r²SCAN+U run on CrBO3 [R-3c] finished: one-dimensional rms displacement of Cr atoms at 0 K = 0.035 Å, one-dimensional rms displacement of B atoms at 0 K = 0.049 Å, one-dimensional rms displacement of O atoms at 0 K = 0.050 Å
r²SCAN+SOC run on Zn4NaAs3 [R-3m] (remark: The undoped crystal's own electrons and holes change the coefficient by 10 μV/K or more up to 10¹⁹ per cm³ at 600 K and up to 10²⁰ at 900 K, and the second set's often at heavier doping and lower temperature too. Those values, of which some even have their sign reversed, hang on the gap, and on giving electrons and holes the same relaxation time. r2SCAN usually makes a gap too narrow. HSE06 gives these bands a gap of 0.66 eV) finished: intrinsic conductivity normalised by the relaxation time τ at room temperature = 0.0074 ×10¹⁸ per Ω m s, intrinsic conductivity normalised by the relaxation time τ at 600 K = 0.41 ×10¹⁸ per Ω m s, intrinsic conductivity normalised by the relaxation time τ at 900 K = 2.1 ×10¹⁸ per Ω m s